DFT results

Cu2GdNaP2 [P-3m1] / r2SCAN meta-GGA (remark: the magnetic order is undecided) / largest atomic moment 7.02 μB / magnetisation 0.75 T / size of the spin polarisation at Fermi level 32 % / lead of parallel spins over the best other order 1 meV per magnetic atom
CuTmAs2 [I4/mmm] / r2SCAN meta-GGA / density 8.76 g/cm³ / energy above competing phases 19 meV/atom / states at Fermi level 0.17 per eV per atom
Ru2MoZrAs2(101) surface [P2_1/m] / PET-MAD, on structures that it relaxed and DFT didn't (remark: on (101), nearest to Ru) / barrier to splitting gaseous N2 by a learned potential, which relaxed the structures 0.54 eV / barrier to splitting adsorbed N2 by a learned potential, which relaxed the structures 1.80 eV / transition-state energy for splitting N2 by a learned potential, which relaxed the structures 0.54 eV / energy of N2's fragments side by side by a learned potential, which relaxed the structures -2.24 eV
Th3SbO5 [P4/nmm] / r2SCAN+rVV10 / volume 16.7 Å³ per atom